DFT results

HSE06+D3(BJ) predicts that ZrPtS2Se2 in Pm (remark: doubtful: the cell and its end members may not have kept one structure) has an energy of mixing from PtSSe and ZrSSe in the P3m1 structure of 75.53 meV/atom.